Calculated properties

| crystal | functional | remark | diffusion barrier of the Mn_CuV_Cu pair along [1-10] [eV] | diffusion barrier of the Mn_CuV_Cu pair along [55-2] [eV] | Em(Mn_i) along [1-10], interstitial or interstitialcy [eV] |
|---|---|---|---|---|---|
| Mn diffusion along the Σ27 (115)[1-10] symmetric tilt grain boundary in fcc Cu | DFT-PBEsol | the same calculation in r2SCAN missed its lab check | 0.75 | 0.92 | 0.63 |